Computed values

SiH2I2 on PtSi(011) (axes b < a < c), Si termination, precovered with 10.1 F per nm², slab area 1.58 × 10⁻¹⁴ cm² per cell / rev-vdW-DF2 (remark: the surface itself rearranges; the layer rearranges into a lower form than its reference; an adsorbed state may be short-lived; it may split as it lands; the layer has a lower arrangement that the search missed; may include a further rebuilding of the surface) / I-Si bond length within the adsorbate: 2.45 Å / longest Si-H bond length within the adsorbate: 1.49 Å
SiH2I2 adsorbed on the Cl-precovered (8.5 nm⁻²), Co/Si-terminated CoSi(100) surface, slab area 1.17 × 10⁻¹⁴ cm² per cell / rev-vdW-DF2 (remark: the surface itself rearranges; it may split as it lands) / I-Si bond length within the adsorbate: 2.46 Å / Si-H bond length within the adsorbate: 1.49 Å